Computed values

amorphous InGaZnO4 quenched at 3 K/ps, Zn atom (bonded to 4 O; 3.45 Å from the defect) at an O vacancy holding one H (charge -1; as H on metal; the missing O was bonded to 2 In, 1 Ga and 1 Zn; nearest metals In at 1.3 Å, In at 2.1 Å, Ga at 2.3 Å, Zn at 2.7 Å and Ga at 3.4 Å) | LAK on r²SCAN geometries (remark: such values missed their lab check; a learned potential made the glass; metals trap two of the electrons, and in HSE06 such forms are almost never as stable as charge +1) | QCC C_Q for Zn-67: 26.4 MHz